According to r2SCAN, the (001) surface of Li3Nb2WO6 in P-1 has a surface energy of 3.5 J/m².
According to r2SCAN, a (130)-oriented orthorhombic Sc<sub>2</sub>ZrO surface in Cmmm, No. 65 has a surface energy of 1.5 J/m².